formula, space group, case, method, remark, activation energy of diffusion at a fixed vacancy concentration [eV]
V2AlC, P63/mmc, "Mo migration by the vacancy mechanism, on Al's site, paired with a vacancy of Al", RPBE on r2SCAN geometries, the same calculation in r2SCAN missed its lab check, 1.21
WC, P-6m2, "Au migration by the vacancy mechanism, on C's site, paired with a vacancy of C", optB86b-vdW on r2SCAN geometries, the same calculation in r2SCAN missed its lab check; an upper bound, 3.03
TiSi, Pnma, "vacancy-mediated migration of Ru, on Ti's site, paired with a vacancy of Ti, axes b < c < a", RPBE on r2SCAN geometries, the same calculation in r2SCAN missed its lab check, 2.62
TaSi₂, P6₂22, "vacancy-mediated migration of Hf, on Ta's site, paired with a vacancy of Ta", PBEsol on r2SCAN geometries, the same calculation in r2SCAN missed its lab check; an upper bound, 5.59
VN, P-6m2, "Na migration by the vacancy mechanism, on V's site, paired with a vacancy of V", PBEsol on r2SCAN geometries, the same calculation in r2SCAN missed its lab check; a structure wasn't relaxed in its final electronic state, 2.17
Ni2Si, Pnma, "Rh migration by the vacancy mechanism, on Ni's site, paired with a vacancy of Ni, axes b < a < c", DFT (r2SCAN), this method missed its lab check, 1.15
NbN, P-6m2, "Ag migration by the vacancy mechanism, on N's site, paired with a vacancy of N", RPBE on r2SCAN geometries, the same calculation in r2SCAN missed its lab check; an upper bound, 2.00
ZrSi₂, Cmcm, "vacancy-mediated migration of Re, on Zr's site, paired with a vacancy of Zr, axes c < a < b", DFT (r2SCAN), this method missed its lab check; an upper bound, 3.59
NiAl, Pm-3m, "Os migration by the vacancy mechanism, starting from Os on Al's site and a vacancy of Al, whose lowest pair has Os moved to Ni's site", DFT (r2SCAN), "this method missed its lab check; a lower, disordered structure isn't counted; an upper bound", 1.88
RhAl, Pm3̄m, "vacancy-mediated migration of Cd, on Rh's site, paired with a vacancy of Rh", optB86b-vdW on r2SCAN geometries, the same calculation in r2SCAN missed its lab check; may not be converged with the cell's size; an upper bound, 3.08
RuSi, Pm-3m, "Os migration by the vacancy mechanism, starting from Os on Si's site and a vacancy of Si, whose lowest pair has Os moved to Ru's site", DFT (r2SCAN), this method missed its lab check; may not be converged with the cell's size, 1.58
TiB₂, P6/mmm, "vacancy-mediated migration of Li, on Ti's site, paired with a vacancy of Ti", DFT (r2SCAN), this method missed its lab check; may not be converged with the cell's size, 5.43
NiSi₂, Fm3̄m, "vacancy-mediated migration of Pt, on Si's site, paired with a vacancy of Si", PBEsol on r2SCAN geometries, "the same calculation in r2SCAN missed its lab check; a lower, disordered structure isn't counted; may not be converged with the cell's size; an upper bound", 2.11
Ti₂AlC, P6₃/mmc, "vacancy-mediated migration of Mg, on Al's site, paired with a vacancy of Al", DFT (r2SCAN), this method missed its lab check, 0.87
IrAl, Pm3̄m, "vacancy-mediated migration of Ta, on Al's site, paired with a vacancy of Al", optB86b-vdW on r2SCAN geometries, the same calculation in r2SCAN missed its lab check; may not be converged with the cell's size, 3.42
TiSi₂, Cmcm, "vacancy-mediated migration of Pt, on Si's site, paired with a vacancy of Si, axes a < c < b", PBEsol on r2SCAN geometries, the same calculation in r2SCAN missed its lab check, 1.51
TiAlN₂, I4₁/amd, "diffusion of N-site Pd via N vacancies, an ordered alloy", RPBE on r2SCAN geometries, the same calculation in r2SCAN missed its lab check, 2.36
TiN, Fm3̄m, "vacancy-mediated migration of Ca, on Ti's site, paired with a vacancy of Ti", RPBE on r2SCAN geometries, the same calculation in r2SCAN missed its lab check, 3.33
V₂N, P3̄1m, "vacancy-mediated migration of Ir, on V's site, paired with a vacancy of V", DFT (r2SCAN), this method missed its lab check, 2.09
MoN, Pnma, "Pd migration by the vacancy mechanism, on Mo's site, paired with a vacancy of Mo, axes b < c < a", RPBE on r2SCAN geometries, "the same calculation in r2SCAN missed its lab check; the perfect host can distort, which makes this less sure; a structure wasn't relaxed in its final electronic state", 2.24
Ta2AlC, P63/mmc, "Cd migration by the vacancy mechanism, on Al's site, paired with a vacancy of Al", PBEsol on r2SCAN geometries, the same calculation in r2SCAN missed its lab check, 0.73
NbSi₂, P6₂22, "vacancy-mediated migration of Ti, on Nb's site, paired with a vacancy of Nb", RPBE on r2SCAN geometries, the same calculation in r2SCAN missed its lab check; an upper bound, 4.48
Ti₅Si₃, P6₃/mcm, "vacancy-mediated migration of Ge, starting from Ge on Ti's site and a vacancy of Ti, whose lowest pair has Ge moved to Si's site", DFT (r2SCAN), this method missed its lab check; an upper bound, 2.11
Pd2Si, P-62m, "Ge migration by the vacancy mechanism, on Pd's site, paired with a vacancy of Pd", RPBE on r2SCAN geometries, the same calculation in r2SCAN missed its lab check, 0.58